Computed values

r2SCAN predicts that TiRh3 in Pm-3m has an rms electron velocity at the Fermi level of 4.92 10⁵ m/s.